crystal & system & functional & remark & energy to split into adsorbed clusters of 3 and 2 atoms [eV] \\
\hline
W_5 adsorbed on O-for-N substituted TiN(111) (the next N layer fully replaced by O) & best structure from the search, no reaction with the substrate & DFT (PBEsol) & the same calculation in r2SCAN+rVV10 missed its lab check; rests on an intact structure that is metastable against reacting with the surface; an idealized termination & 3.92 \\